Calculated properties

BaSrFeBiSe6 [F-43m] / PBEsol / magnetization M: 0.31 μ_B/atom
V5K2Rb2O12 [P-3m1, #164] / r2SCAN / magnetization M: 0.24 μ_B/atom
FeNiLuO4 [R3m, #160], +3.6% biaxial (0001) strain at constant perpendicular cell length / PBE (remark: doubtful) / magnetization M: 0.79 μ_B/atom
Cu3Au-type Ni3Pt / r2SCAN / magnetization M: 0.69 μ_B/atom; vs experiment: saturation moment per atom 0.415 μB (Cu3Au type, 0 K, ordered state)